r2SCAN+rVV10 predicts that Al3B3N4As2 (P3m1) (-1.5% biaxial strain in the (0001) plane, other dimensions held) has a density of states within about 0.4 eV of the Fermi level of 0.093 states/eV per atom, an energy relative to the unstrained cell of 6.437 meV/atom and a mean in-plane stress, positive in tension of -5.903 GPa. DFT (r2SCAN) predicts that Sr2LuNbO6 (C2/m) has a volume of 13.9 Å³/atom. DFT-PBEsol predicts that Gd2NiAl4Si2 (I4/mmm) has a density of states within about 0.2 eV of the Fermi level of 0.399 states/eV per atom, a spin polarisation near the Fermi level of -20.70 % and a largest spin moment on one atom of 6.801 μB. DFT (r2SCAN) gives CoNi2In (P4/mmm) (remark: doubtful) a volume of 13.2 Å³/atom. PET-MAD-S 1.6 (machine-learned potential) gives Li4RhAg3 (R-3m) a bulk modulus of 56 GPa. PET-OMat-S (machine-learned potential) predicts that In2Al2PSb3 (P-4m2) has a shear modulus (Hill average) of 25.21 GPa, a Young's modulus (Hill average) of 64.34 GPa, an elastic constant C11 of 88.52 GPa, an elastic constant C12 of 20.15 GPa, an elastic constant C13 of 36.13 GPa and an elastic constant C33 of 69.67 GPa. PET-OMAD-S (machine-learned potential) predicts that LaInZnTeSe2 (Pm) has a formation energy of -0.93 eV/atom. DFT-PBEsol predicts that NbRu5Si4 (P4/mmm) (remark: without LO-TO splitting) has a highest zone-center phonon frequency of 456 cm-1. r2SCAN+D3(BJ) predicts that NbCdI4 (C2/m) (remark: doubtful: the cells may be in different spin or electronic states, so their differences needn't come from the stated change) has a formation energy of -0.65 eV/atom. DFT (r2SCAN) predicts that Ti5Cu3Co2 (P3m1) has a volume of 14.3 Å³/atom. DFT (r2SCAN) predicts that YbGa2P2 (P-3m1) has a lowest optical phonon at the zone centre (negative if imaginary) of 87.09 cm⁻¹. DFT (r2SCAN) gives CuBeSe2 (I-42d) (+1% uniaxial strain along [110]) a mean transverse strain of -0.346 %.